[GGA-PBEsol] Cd₂MnTe₃ [Cm], under uniaxial strain of +2% in the [010] direction: maximum first-shell bond length around cadmium = 2.809 angstrom, mean ε_trans = -0.724 %
[PET-MAD-S 1.6 (machine-learned potential)] Re2S3Se [Pm] (remark: doubtful: it includes the strain energy of another functional's geometry): heat of formation = -0.38 eV atom⁻¹
[GGA-PBEsol] Ba₂OsGaO₆ [Fm-3m] (remark: not the ground state): compression modulus = 170 GPa
[PBEsol+SOC] SnSeTe, ultrathin sheet: electronic density of states near the Fermi level (within about 0.2 eV) = 0.358 states/eV per atom
[DFT-LDA] Ge₂NCl, ultrathin sheet, strained +1% along both in-plane axes: electron affinity (EA) = 4.28 eV
[GGA-PBE] In₂AlAs₃ [P3m1]: heat of formation = -0.30 eV atom⁻¹
[BLYP] TiPtNi₂Si₈ [Cmmm] (remark: doubtful: it includes the strain energy of another functional's geometry): heat of formation = -0.03 eV atom⁻¹
[HSE] rock-salt NdSe: magnetization M = 1.62 Bohr magnetons per atom
[PW91] ordered SnS₀.₅Se₁.₅ [C2] (remark: doubtful: it includes the strain energy of another functional's geometry): heat of formation = -0.30 eV atom⁻¹
[r²SCAN] Cd₂FeClBr₅ [P3m1]: magnetization M = 0.44 Bohr magnetons per atom
[GGA-PBE] ordered Ta₀.₄Nb₀.₆N [P-6m2], biaxial ε∥ = -2.25%, (0001) plane (remark: doubtful): electronic density of states near the Fermi level (within about 0.2 eV) = 0.059 states/eV per atom
[DFT-LDA] BaPbZr₂O₆ [Pmm2], biaxial ε∥ = +3%, (001) plane (remark: doubtful): hole conductivity effective mass (directional harmonic mean) = 1.613 m_0